DFT results

Q: What does r2SCAN+U give for PdV4O9 (space group P4/n)?
A: The net magnetic moment is 0.0 μB per atom.

Task: estimate the DFT-r2SCAN result for CsHgCl3 (space group Pnma).
Answer: net magnetic moment 0.0 μB per atom

Task: estimate the r2SCAN+rVV10 result for In16O19F5 (space group P1).
Answer: net magnetic moment 0.0 μB per atom

Q: What does DFT-r2SCAN give for ZrNb2Pb (space group P42/mmc)?
A: The net magnetic moment is 0.0 μB per atom.

Q: What does r2SCAN+rVV10 give for YAlSeS2 (space group Pnma)?
A: The net magnetic moment is 0.0 μB per atom.

Task: estimate the r2SCAN+rVV10 result for AlSnSbTe (space group R3m).
Answer: net magnetic moment 0.0 μB per atom

Task: estimate the DFT-r2SCAN result for BaMg6Si2As2 (space group I4/mmm).
Answer: net magnetic moment 0.0 μB per atom

Task: estimate the DFT-r2SCAN result for Cu2CdSiS4 (space group Pmn21).
Answer: net magnetic moment 0.0 μB per atom